Computed values

crystal	symmetry	case	theory	remark	result
tetragonal Au2Be	#139	(111) single crystal, transport along [1-10], fully diffuse surface scattering (p = 0)	r²SCAN + a Boltzmann size-effect model	not checked against measurements; its bulk resistivity comes from a calculation that missed its lab check	square-wire resistivity at 295 K and 5 nm linewidth 25.6 μΩ cm; square-wire resistivity at 295 K and 10 nm linewidth 16.5 μΩ cm; square-wire resistivity at 295 K and 20 nm linewidth 12.0 μΩ cm
non-crystalline In–Ga–Zn oxide with [In]:[Ga]:[Zn] = 2:1:2	-	O atom (bonded to 1 In, 1 Ga and 2 Zn; to 1 Ga and 2 Zn without the defect; 2.80 Å from the defect) at interstitial H (charge -1; as a hydroxyl; nearest metals Zn at 2.4 Å, In at 2.5 Å, Zn at 2.7 Å, Zn at 2.7 Å and In at 2.9 Å)	DFT (r2SCAN)	such values missed their lab check; a learned potential made the glass; metals trap two of the electrons, and in HSE06 such forms are almost never as stable as charge +1; includes a lasting rearrangement of the glass; the sign means little, as η is near 1	NQCC C_Q for ¹⁷O -2.81 MHz; EFG tensor asymmetry 0.93
gas-phase dissociative ionization e⁻ + Co(MeCp) → Co⁺ + MeCp + 2 e⁻	-	-	B2GP-PLYP-D3(BJ)//ωB97X-D3(BJ)	not checked against measurements	minimum energy thermochemically required for the reaction at 0 K 10.26 eV
Si(001) 2×1 surface, H-terminated away from the reaction site, with one As atom in the nearest top-layer site of the same kind not bonded to the reaction site	-	reaction Si2H6(g) → SiH3* + SiH3* (dissociative adsorption) at the two atoms of one dimer (bare Si and bare Si), As left uncapped by H, simulation cell 2.36 nm² in area	RPBE//r²SCAN+rVV10	not checked against measurements	energy of adsorption before reaction, with negative values for bound states 0.12 eV; product energy referenced to the separated reactants -1.90 eV
hydroxylated α-cristobalite SiO2(101) (single silanols, 4.9 OH/nm²)	-	Cl atom (bonded to Al; one of 5 alike) of intact adsorbed Al2Cl6, surface coverage 0.61 nm⁻²	r²SCAN on r²SCAN+rVV10 geometries	partly dissociated, with a bond stretched by over 18%; at best metastable, as a reacted form is lower	Bader charge on Cl in the ground state -0.78 e; Bader charge of Cl with the core hole (hole charge included) 0.05 e; screening electrons gained by the adsorbate with the core hole (Bader count, which overstates charge transfer) 0.06; full span of initial-state Cl 2p3/2 XPS shifts within the set of like atoms (highest − lowest) 0.55 eV
gaseous Pd(acac)	-	name: (acetylacetonato)palladium	ωB97M-V//ωB97X-D3(BJ)	not checked against measurements; spin-contaminated	IE_v 8.07 eV
oxygen vacancy in amorphous indium–zinc oxide (In:Zn atomic ratio 2:1)	-	number of atoms: 168, sample index: 4	HSE06 (relaxed in HSE06)	a learned potential made the glass; not checked against measurements	long-range diffusion barrier relative to the most stable site, q = +2 1.23 eV
SiF2CH3(ads) → CH3(ads) + SiF2(ads) on Ru(0001)	-	-	harmonic transition-state theory on RPBE//rev-vdW-DF2	-	log10 of the forward rate coefficient in s⁻¹ at 200 °C 8.1; log10 of the forward rate coefficient in s⁻¹ at 300 °C 8.8; log10 of the forward rate coefficient in s⁻¹ at 400 °C 9.3; log10(k_rev/s⁻¹) at 300 °C, per site at unit coverages 7.2